HSE12 gives a S(Te) center in SiTe in Cmc2₁ (doped with 8.33% sulfur) a theoretical largest energy gap near the Fermi level of 1.284 eV and a theoretical gap between the highest occupied and lowest unoccupied levels of 1.284 eV. As measured, undoped SiTe (amorphous) has an optical gap of 1.24 eV (mobility edge to mobility edge transition, pump-probe reflectivity).
HSE06 gives As substituting for Te (next to 1 Bi and 5 Sb) in a sheet of BiSb3Se4Te2 (1 in 4) a theoretical largest energy gap near the Fermi level of 0.951 eV and a theoretical gap between the highest occupied and lowest unoccupied levels of 0.000 eV.